DFT results

| formula | case | method | ΔE_mix vs. isostructural 2D BiSbSeTe₂ and 2D BiAsSeTe₂ [meV/atom] |
|---|---|---|---|
| Bi₃SbAs₂Se₃Te₆ | ultrathin sheet | DFT (r2SCAN) | 8.234 |